triclinic C9H13F6N2O2PRu in P1
functional: r2SCAN+rVV10
closest N–H contact distance: 1.02 Å
closest H–C contact distance: 1.08 Å
closest C–O contact distance: 1.23 Å
closest P–F contact distance: 1.61 Å
closest Ru–O contact distance: 2.10 Å

triclinic ordered Pd8Sb0.5P2.5 in P-1, 121Sb nuclear gamma resonance (NGR) spectrum
functional: DFT-r2SCAN
isomer shift at Sb nuclei (InSb standard): 1.88 mm/s
antimony nuclear quadrupole coupling e²Qq: -6.08 mm/s
main component Vzz of the EFG tensor at Sb: 13.9 ×10²¹ V/m²
Sb quadrupolar asymmetry parameter ηQ: 0.66